DFT results

Compound & Space group & Case & Theory & Remark & Result \\
\hline
tungsten(VI) oxide & P2$_1$/c & molybdenum incorporated on the tungsten sublattice (Mo$_{\mathrm{W}}$) & r2SCAN & this charge state isn't settled & Bader charge of the Mo atom (defect charge +2) 2.88 e; Bader charge of the Mo atom (defect charge 0) 2.92 e; Bader charge of the Mo atom (defect charge -2) 2.83 e \\
HfSiO4 & I41/amd & interstitial Mo & r2SCAN & - & Bader charge of the Mo atom (defect charge +6) 2.82 e; Bader charge of the Mo atom (defect charge +5) 2.51 e; Bader charge of the Mo atom (defect charge +3) 1.83 e; Bader charge of the Mo atom (defect charge +2) 1.44 e; Bader charge of the Mo atom (defect charge +1) 1.03 e; Bader charge of the Mo atom (defect charge 0) 0.54 e \\
alpha-germanium & - & substitutional molybdenum atom (Mo$_{\mathrm{Ge}}$) & r2SCAN & - & Bader charge of the Mo atom (defect charge 0) 0.55 e \\
YAG (YAG) & Ia$\bar{3}$d & molybdenum incorporated on the aluminum sublattice (Mo$_{\mathrm{Al}}$), site 16a, first coordination shell 6 × O, average site–O distance 1.92 Å & r2SCAN & this charge state isn't settled & Bader charge of the Mo atom (defect charge -1) 1.66 e \\
rhombohedral yttrium oxyfluoride & - & molybdenum incorporated on the yttrium sublattice (Mo$_{\mathrm{Y}}$) & r2SCAN & - & Bader charge of the Mo atom (defect charge +3) 2.88 e; Bader charge of the Mo atom (defect charge +2) 2.59 e; Bader charge of the Mo atom (defect charge +1) 2.25 e; Bader charge of the Mo atom (defect charge 0) 1.92 e; Bader charge of the Mo atom (defect charge -1) 1.39 e; Bader charge of the Mo atom (defect charge -2) 0.93 e \\
ferroelectric orthorhombic hafnia & - & molybdenum interstitial defect (Mo$_{\mathrm{i}}$) & r2SCAN & - & Bader charge of the Mo atom (defect charge 0) 0.81 e \\
InAl7N8 & Cm & Mo on In's site, an ordered alloy & r2SCAN & - & Bader charge of the Mo atom (defect charge +3) 2.32 e; Bader charge of the Mo atom (defect charge +2) 2.08 e; Bader charge of the Mo atom (defect charge +1) 1.82 e; Bader charge of the Mo atom (defect charge 0) 1.45 e; Bader charge of the Mo atom (defect charge -1) 1.11 e \\
wurtzite zinc oxide & P6$_3$mc & molybdenum interstitial defect (Mo$_{\mathrm{i}}$) & r2SCAN & the guest may have taken a host atom's site; this charge state isn't settled & Bader charge of the Mo atom (defect charge +6) 2.79 e; Bader charge of the Mo atom (defect charge +5) 2.51 e; Bader charge of the Mo atom (defect charge +4) 2.17 e \\